rev-vdW-DF2 with HSE06 band edges predicts that Zn-site Sc (Sc_Zn) in zinc(II) selenide (chemical potentials referenced to the elemental phases) (remark: not checked against measurements) has an energy of defect formation with the Fermi level at the gap centre of -1.52 eV and a favoured charge state with the Fermi energy at the middle of the band gap of 1 e.

r²SCAN+rVV10 with HSE06 band edges gives an interstitial Zn atom (Znᵢ) in Bi1 Sb1 Te3 (#10) (ordered alloy, chemical potentials referenced to the elemental phases) (remark: an unsure finite-size correction; a lower state may be missing; not checked against measurements) an energy of defect formation with the Fermi level at the gap centre of 0.21 eV and a favoured charge state with the Fermi energy at the middle of the band gap of 2 e.

r²SCAN with HSE06 band edges gives Al-site La (La_Al) in Al1 In1 P2 (#115) (chemical potentials referenced to the elemental phases) (remark: not converged with the cell's size; not checked against measurements) an energy of defect formation with the Fermi level at the gap centre of -0.04 eV and a favoured charge state with the Fermi energy at the middle of the band gap of 0.00 e.

HSE06 gives Er on Mo's site in 3R-MoS2 (R3m) (with the pure elements as reservoirs) (remark: a hybrid suits this metal reservoir poorly; the guest's 4f shell is frozen; not checked against measurements) an energy of defect formation with the Fermi level at the gap centre of 0.50 eV, a favoured charge state with the Fermi energy at the middle of the band gap of -2 e, an E_form at the VBM (q = -1) of 1.16 eV, an E_form at the VBM (q = -2) of 1.80 eV and an E_form at the VBM (q = -3) of 2.94 eV.

HSE06 gives Cd on Si's site in Si2CN4 (Aea2) (with the pure elements as reservoirs) (remark: not checked against measurements) an energy of defect formation with the Fermi level at the gap centre of 5.27 eV, a favoured charge state with the Fermi energy at the middle of the band gap of -2 e, an E_form at the VBM (q = +2) of 6.01 eV, an E_form at the VBM (q = -1) of 9.38 eV, an E_form at the VBM (q = -2) of 11.05 eV and an E_form at the VBM (q = -4) of 21.27 eV.

r²SCAN with HSE06 band edges gives an interstitial Ni atom (Niᵢ) in Al3 In1 P4 (#215) (ordered alloy, chemical potentials referenced to the elemental phases) (remark: a lower state may be missing; not checked against measurements) an energy of defect formation with the Fermi level at the gap centre of 1.01 eV and a favoured charge state with the Fermi energy at the middle of the band gap of 0.00 e.

r²SCAN with HSE06 band edges gives interstitial Au in ferroelectric LiNbO3 (R3c) (with the pure elements as reservoirs) (remark: a lower state may be missing; the guest may have taken a host atom's site; not checked against measurements) an energy of defect formation with the Fermi level at the gap centre of 3.33 eV and a favoured charge state with the Fermi energy at the middle of the band gap of 1 e.

r²SCAN with HSE06 band edges gives Hf-site Pd (Pd_Hf) in HZO (#4) (ordered alloy, chemical potentials referenced to the elemental phases) (remark: not checked against measurements) an energy of defect formation with the Fermi level at the gap centre of 10.36 eV and a favoured charge state with the Fermi energy at the middle of the band gap of -1 e.

HSE06 predicts that an interstitial Ni atom (Niᵢ) in Al8 As7 Sb1 (#216) (ordered alloy, chemical potentials referenced to the elemental phases) (remark: a lower state may be missing; a hybrid suits this metal reservoir poorly; not checked against measurements) has an energy of defect formation with the Fermi level at the gap centre of 0.96 eV, a favoured charge state with the Fermi energy at the middle of the band gap of 0.00 e, an E_form at the VBM (q = +1) of 0.24 eV and an E_form at the VBM (q = 0) of 0.96 eV.

rev-vdW-DF2 with HSE06 band edges gives Sn on Sb's site in GaAlSb2 (P-4m2) (an ordered alloy, with the pure elements as reservoirs) (remark: not checked against measurements) an energy of defect formation with the Fermi level at the gap centre of 0.69 eV and a favoured charge state with the Fermi energy at the middle of the band gap of -1 e.

HSE06 gives Ga-site Ba (Ba_Ga) in gallium antimonide (chemical potentials referenced to the elemental phases) (remark: an unsure finite-size correction; not converged with the cell's size; not checked against measurements) an energy of defect formation with the Fermi level at the gap centre of 1.16 eV, a favoured charge state with the Fermi energy at the middle of the band gap of -1 e, an E_form at the VBM (q = +1) of 1.14 eV, an E_form at the VBM (q = 0) of 1.31 eV and an E_form at the VBM (q = -1) of 1.59 eV.

r²SCAN+rVV10 with HSE06 band edges predicts that an interstitial Ni atom (Niᵢ) in galena (lead(II) sulfide) (#225) (chemical potentials referenced to the elemental phases) (remark: a lower state may be missing; not checked against measurements) has an energy of defect formation with the Fermi level at the gap centre of 1.29 eV and a favoured charge state with the Fermi energy at the middle of the band gap of 0.00 e.

rev-vdW-DF2 with HSE06 band edges gives Pb on Ce's site in ceria (CeO2) (Fm-3m) (with the pure elements as reservoirs) (remark: not checked against measurements) an energy of defect formation with the Fermi level at the gap centre of 8.87 eV and a favoured charge state with the Fermi energy at the middle of the band gap of 0.00 e.

r²SCAN with HSE06 band edges gives Ta-site Sc (Sc_Ta) in LiNbO3-type lithium tantalate (chemical potentials referenced to the elemental phases) (remark: not checked against measurements) an energy of defect formation with the Fermi level at the gap centre of 1.17 eV and a favoured charge state with the Fermi energy at the middle of the band gap of -2 e.

r²SCAN+rVV10 with HSE06 band edges gives K replacing Zn in MgZnSe₂ (P4̄m2) (an ordered alloy, with the pure elements as reservoirs) (remark: not converged with the cell's size; not checked against measurements) an energy of defect formation with the Fermi level at the gap centre of 0.81 eV and a favoured charge state with the Fermi energy at the middle of the band gap of -1 e.

r²SCAN+rVV10 with HSE06 band edges predicts that Al-site Pt (Pt_Al) in Al4 As1 Sb3 (#215) (ordered alloy, chemical potentials referenced to the elemental phases) (remark: not checked against measurements) has an energy of defect formation with the Fermi level at the gap centre of 1.69 eV and a favoured charge state with the Fermi energy at the middle of the band gap of 0.00 e.

rev-vdW-DF2 with HSE06 band edges predicts that O-site Se (Se_O) in ordered inverse spinel zinc orthostannate (#91) (at the 8d position surrounded by 3 Zn and 1 Sn atoms at 2.04 Å on average, taking μ from the elemental phases) (remark: not checked against measurements) has an energy of defect formation with the Fermi level at the gap centre of 3.94 eV and a favoured charge state with the Fermi energy at the middle of the band gap of 0.00 e.

HSE06 gives Si-site Be (Be_Si) in hafnium orthosilicate (#141) (chemical potentials referenced to the elemental phases) (remark: not checked against measurements) an energy of defect formation with the Fermi level at the gap centre of 2.32 eV, a favoured charge state with the Fermi energy at the middle of the band gap of -2 e, an E_form at the VBM (q = 0) of 6.63 eV, an E_form at the VBM (q = -1) of 7.86 eV and an E_form at the VBM (q = -2) of 9.57 eV.

r²SCAN+rVV10 with HSE06 band edges gives As-site Pd (Pd_As) in monoclinic arsenic selenide (#14) (Wyckoff site 4e with 3 Se neighbors at an average distance of 2.42 Å, under the growth conditions most favorable to the defect, Δμ_Pd = -0.87 eV and Δμ_As = -0.27 eV relative to the elemental phases) (remark: not checked against measurements) an energy of defect formation with the Fermi level at the gap centre of 1.50 eV.

HSE06 gives Bi-site Li (Li_Bi) in orthorhombic SBT (#36) (chemical potentials referenced to the elemental phases) (remark: not checked against measurements) an energy of defect formation with the Fermi level at the gap centre of 0.05 eV, a favoured charge state with the Fermi energy at the middle of the band gap of -2 e and an E_form at the VBM (q = -2) of 3.81 eV.

HSE06 gives B-site Ag (Ag_B) in zinc-blende boron arsenide (chemical potentials referenced to the elemental phases) (remark: not checked against measurements) an energy of defect formation with the Fermi level at the gap centre of 4.29 eV, a favoured charge state with the Fermi energy at the middle of the band gap of -1 e, an E_form at the VBM (q = +1) of 4.03 eV, an E_form at the VBM (q = 0) of 4.38 eV, an E_form at the VBM (q = -1) of 5.21 eV and an E_form at the VBM (q = -2) of 6.64 eV.

r²SCAN with HSE06 band edges predicts that Al-site Ti (Ti_Al) in rhombohedral LAO (#167) (chemical potentials referenced to the elemental phases) (remark: not checked against measurements) has an energy of defect formation with the Fermi level at the gap centre of -0.69 eV and a favoured charge state with the Fermi energy at the middle of the band gap of 1 e.

r²SCAN with HSE06 band edges predicts that Rh on Al's site in InAl3As4 (P-43m) (an ordered alloy, with the pure elements as reservoirs) (remark: not checked against measurements) has an energy of defect formation with the Fermi level at the gap centre of 2.42 eV and a favoured charge state with the Fermi energy at the middle of the band gap of 0.00 e.

rev-vdW-DF2 with HSE06 band edges gives an interstitial K atom (Kᵢ) in As1 In4 P3 (#215) (ordered alloy, chemical potentials referenced to the elemental phases) (remark: a lower state may be missing; not checked against measurements) an energy of defect formation with the Fermi level at the gap centre of 1.11 eV and a favoured charge state with the Fermi energy at the middle of the band gap of 1 e.

HSE06 gives an interstitial Ar atom (Arᵢ) in gallium(III) phosphide (chemical potentials referenced to the elemental phases) (remark: a lower state may be missing; not checked against measurements) an energy of defect formation with the Fermi level at the gap centre of 5.99 eV, a favoured charge state with the Fermi energy at the middle of the band gap of 0.00 e, an E_form at the VBM (q = +2) of 4.64 eV and an E_form at the VBM (q = 0) of 5.99 eV.

HSE06 predicts that interstitial Al in alpha-GeTe (R3m) (with the pure elements as reservoirs) (remark: a lower state may be missing; the guest may have taken a host atom's site; not checked against measurements) has an energy of defect formation with the Fermi level at the gap centre of 1.25 eV, a favoured charge state with the Fermi energy at the middle of the band gap of -1 e and an E_form at the VBM (q = -1) of 1.61 eV.

r²SCAN+rVV10 with HSE06 band edges gives C on S's site in stibnite Sb2S3 (Pnma) (on the 4c site with 3 Sb neighbours at a mean 2.72 Å, with the pure elements as reservoirs) (remark: not checked against measurements) an energy of defect formation with the Fermi level at the gap centre of 4.09 eV and a favoured charge state with the Fermi energy at the middle of the band gap of -2 e.

rev-vdW-DF2 with HSE06 band edges gives Ru on Al's site in Al7BN8 (Cm) (an ordered alloy, on the 4b site with 4 N neighbours at a mean 1.90 Å, with the pure elements as reservoirs) (remark: not checked against measurements) an energy of defect formation with the Fermi level at the gap centre of 6.15 eV and a favoured charge state with the Fermi energy at the middle of the band gap of 0.00 e.

r²SCAN+rVV10 with HSE06 band edges predicts that Mg-site Ru (Ru_Mg) in Cd1 Mg3 Te4 (#215) (ordered alloy, chemical potentials referenced to the elemental phases) (remark: not checked against measurements) has an energy of defect formation with the Fermi level at the gap centre of 4.21 eV and a favoured charge state with the Fermi energy at the middle of the band gap of 0.00 e.

HSE06 gives As-site P (P_As) in Al2 As1 Sb1 (#115) (ordered alloy, chemical potentials referenced to the elemental phases) (remark: not checked against measurements) an energy of defect formation with the Fermi level at the gap centre of -0.09 eV, a favoured charge state with the Fermi energy at the middle of the band gap of 0.00 e and an E_form at the VBM (q = 0) of -0.09 eV.

HSE06 gives Hf-site Rh (Rh_Hf) in hafnia (#137) (chemical potentials referenced to the elemental phases) (remark: a hybrid suits this metal reservoir poorly; not checked against measurements) an energy of defect formation with the Fermi level at the gap centre of 9.31 eV, a favoured charge state with the Fermi energy at the middle of the band gap of -1 e, an E_form at the VBM (q = +2) of 6.50 eV, an E_form at the VBM (q = 0) of 9.95 eV, an E_form at the VBM (q = -1) of 12.48 eV and an E_form at the VBM (q = -2) of 15.77 eV.

r²SCAN+rVV10 with HSE06 band edges gives Mo-site Cu (Cu_Mo) in 2H-molybdenum diselenide (#194) (chemical potentials referenced to the elemental phases) (remark: not checked against measurements) an energy of defect formation with the Fermi level at the gap centre of 4.83 eV and a favoured charge state with the Fermi energy at the middle of the band gap of -1 e.